{"formula": "UAs2O6", "sg": "P-3m1", "xc": "HSE06 hybrid DFT", "calculated lowest direct band-gap energy E_dir [eV]": 2.786, "harmonic mean of the directional hole effective masses [m_0]": 1.720}
{"formula": "SrTaAsO6", "sg": "P312", "xc": "LMBJ", "calculated lowest direct band-gap energy E_dir [eV]": 4.781}
{"formula": "C4H6O2", "sg": "P21/c", "xc": "rVV10", "calculated lowest direct band-gap energy E_dir [eV]": 3.387}
{"formula": "LiNbRhAl", "sg": "F-43m", "xc": "optB88-vdW", "remark": "doubtful: the gap is so narrow that the bands may be crossed or inverted", "calculated lowest direct band-gap energy E_dir [eV]": 0.675}
{"formula": "CsRbMgFeH6", "sg": "P3m1", "xc": "DFT (PBEsol)", "calculated lowest direct band-gap energy E_dir [eV]": 1.503}
{"formula": "Hg2Zn3Se3Te2", "sg": "R3m", "xc": "M06", "calculated lowest direct band-gap energy E_dir [eV]": 0.627}
{"formula": "magnesium iron hexahydride (Mg2FeH6)", "sg": "Fm-3m", "xc": "DFT (PBEsol)", "calculated lowest direct band-gap energy E_dir [eV]": 1.775}
{"formula": "C16H22O8", "sg": "P-1", "xc": "TASK", "calculated lowest direct band-gap energy E_dir [eV]": 3.177}
{"formula": "InTeF", "sg": "P-1", "xc": "r²SCAN+D3(BJ)", "calculated lowest direct band-gap energy E_dir [eV]": 1.628}
{"formula": "MgZnGa4O8", "sg": "Amm2", "case": "on the lattice of MgZnAl4O8", "xc": "HSE06 hybrid DFT", "calculated lowest direct band-gap energy E_dir [eV]": 5.252, "median optical excitation energy [eV]": 13.25, "measured": "unstrained Zn0.5Mg0.5Ga2O4 (alloy, spinel, Fd-3m): optical gap 4.75 eV (single crystal, 298 K, direct, from α² extrapolation, optical absorption)"}
{"formula": "In2AlP2As", "sg": "Cm", "xc": "N12-SX", "calculated lowest direct band-gap energy E_dir [eV]": 1.883}
{"formula": "Mg2LaZnAs3", "sg": "P63/mmc", "xc": "HSE06 hybrid DFT", "calculated lowest direct band-gap energy E_dir [eV]": 1.657, "harmonic mean of the directional hole effective masses [m_0]": 0.229}
{"formula": "Fe2BiSbO8", "sg": "Immm", "xc": "HSE06 hybrid DFT", "calculated lowest direct band-gap energy E_dir [eV]": 0.838, "largest local magnetic moment (spin contribution) [μ_B]": 2.339}
{"formula": "BaSrLaBiO6", "sg": "Cm", "case": "on the lattice of BaSrLaTaO6", "xc": "DFT-LDA", "calculated lowest direct band-gap energy E_dir [eV]": 2.639}
{"formula": "C4H4TlI3N2", "sg": "P-1", "xc": "HSE06+D3(BJ)", "calculated lowest direct band-gap energy E_dir [eV]": 2.969, "harmonic mean of the directional hole effective masses [m_0]": 2.459}
{"formula": "gamma-bismuth pyrostannate", "case": "-2% uniaxial strain along [110]", "xc": "M08-SO", "calculated lowest direct band-gap energy E_dir [eV]": 6.629, "median optical excitation energy [eV]": 10.40}